Simulation summary

Crystal & Space group & observed & Method & ΔE_f [eV per atom] \\
\hline
NdB3C3 & No. 223 & - & r2SCAN & -0.1 \\
magnesium zinc tin antimonide MgZnSn2Sb4 & No. 121 & - & r2SCAN+rVV10 & -0.1 \\
MgAlSbTe & No. 31 & - & r2SCAN+rVV10 & -0.6 \\
CsAlAs2S5 & P1 & - & r2SCAN & -0.8 \\
Hf3TiGe7TcF32 & No. 1 & - & r2SCAN+rVV10 & -2.9 \\
Ba2Ge3SiO10 & No. 4 & - & HSE06 & -2.4 \\
Mn3O2(TeO3)2 & C2/m & - & r2SCAN+U+rVV10 & -1.6 \\
cesium copper telluride CsCuTe & No. 129 & - & HSE06+D3 & -0.7 \\
CoSb2 & P21/c & - & r2SCAN & 0.0 \\
strontium calcium ruthenium silicide SrCa2Ru4Si4 & No. 107 & - & r2SCAN & -0.7 \\
Hf3Zr4TaC4N4 & No. 139 & - & r2SCAN & -1.5 \\
strontium lead selenide Sr3PbSe4 & No. 63 & - & r2SCAN+rVV10 & -1.9 \\
iron nickel silicide FeNi3Si4 & No. 146 & - & r2SCAN & -0.4 \\
Ca2MgCdAs2Te & No. 160 & - & r2SCAN+rVV10 & -1.2 \\
cesium indium sulfide CsInS2 & No. 5 & - & r2SCAN+rVV10 & -1.2 \\
orthorhombic barium indate & - & - & HSE06 & -2.1 \\
dinickel germanide & No. 11 & Ni2Ge (Pnma): formation enthalpy = -0.38 eV/atom (298 K) & PBEsol & -0.3 \\
Cd3SnSF6 & No. 160 & - & r2SCAN & -2.1 \\
Bi3InO6 & R-3 & - & r2SCAN+rVV10 & -1.4 \\
nickel iron oxide Ni19FeO20 & No. 2 & - & r2SCAN+U & -1.2 \\
Pd16B3 & C2/c & - & r2SCAN & -0.2 \\
Ni2CuZn4 intermetallic & No. 139 & - & r2SCAN & -0.2 \\
rubidium molybdenum sulfide RbMoS2 & No. 11 & - & r2SCAN & -1.0 \\
titanium tin oxide Ti2SnO6 & No. 70 & - & HSE06 & -2.7 \\
CsRb2Bi2Nb3O12 & No. 166 & - & r2SCAN & -2.3 \\
lead metaborate & No. 40 & PbB2O4 (phase not stated): formation enthalpy = -1556 kJ/mol (298 K) & r2SCAN & -2.2 \\
Zr19O4N17 & R3m & - & r2SCAN & -2.2 \\
calcium magnesium tin oxide Ca5MgSnO8 & No. 71 & - & HSE06 & -2.7 \\
ReTeSeCl4 & No. 82 & - & HSE06+D3 & -0.7 \\
calcium mercury oxide CaHg2O2 & No. 15 & - & r2SCAN & -1.5 \\
vanadium monoxide & No. 63 & VO (face-centred cubic, Fm-3m): formation enthalpy = -431.8 kJ/mol (298 K) & r2SCAN+U & -2.1 \\
cesium barium ruthenium arsenide CsBaRu4As4 & No. 123 & - & r2SCAN & -0.7 \\